First-principles data

- SnPb2CGe2 [I-4m2]: r²SCAN+rVV10 near-Fermi-level density of states (DOS, window half-width ≈ 0.2 eV) 0.231 states/eV per atom
- LuYO3 [P3m1], -3% biaxial strain in the (0001) plane, other dimensions held: r2SCAN meta-GGA (remark: doubtful) E_strained − E_unstrained 35.76 meV atom⁻¹
- GaLuPAs [Pmm2]: PET-MAD-S 1.6 (machine-learned potential) mean atomic volume 25.6 Å³ per atom
- Sr3InCrO6 [R-3c]: r2SCAN meta-GGA magnetic moment 0.00 μB per atom
- alpha′-InAg3 [Pm-3m], at 10 GPa: SCAN Fermi velocity averaged over the Fermi surface 13.67 10⁵ m/s
- TiTaSi2 [Cmmm], -2% biaxial strain in the (001) plane: DFT (PBEsol) (remark: without LO-TO splitting) ω_max(Γ) 380 cm⁻¹
- RuFe [P4/mmm]: MACE-MPA-0 (machine-learned potential) formation energy from the elements 0.16 eV per atom
- ZrVCN [P4/mmm]: r2SCAN meta-GGA (remark: doubtful) mean atomic volume 10.8 Å³ per atom
- Y2GaBN4 [P3m1]: DFT (PBEsol) mean atomic volume 13.5 Å³ per atom
- ordered Hg0.4Zn0.6S0.8Se0.2 [R3m]: r2SCAN meta-GGA (remark: doubtful: it includes the strain energy of another functional's geometry) formation energy from the elements -0.61 eV per atom
- ordered Sc0.75Al0.25N [C2/m], -0.8% biaxial strain in the (001) plane: DFT (PBEsol) lowest ω_opt(Γ) (< 0 if imaginary) 196.6 cm⁻¹
- ordered In0.5GaAl0.5O3 [Cm], +0.75% shear strain between [001] and [010]: DFT (PBE) ⟨dNN⟩ 1.875 Å, shortest Ga–neighbor distance in the first coordination shell 1.830 Å, longest center-to-vertex distance in the Ga coordination polyhedron 2.186 Å
- AlGaO3 [Cm], -4.5% biaxial strain in the (001) plane: DFT (PBEsol) longest center-to-vertex distance in the Ga coordination polyhedron 2.017 Å, lattice strain perpendicular to the (001) planes 3.566 %
- In4Sb3I3 [P2/m], -1.5% biaxial strain in the (001) plane: WC N(EF) 0.346 states/eV per atom, E_strained − E_unstrained 2.013 meV atom⁻¹, mean in-plane stress (negative in compression) -0.731 GPa
- TaSiC2 [P63mc]: DFT (PBEsol) mean atomic volume 12.1 Å³ per atom
- BiLi2PO6 [R3]: MACE-MPA-0 (machine-learned potential) incompressibility 61 GPa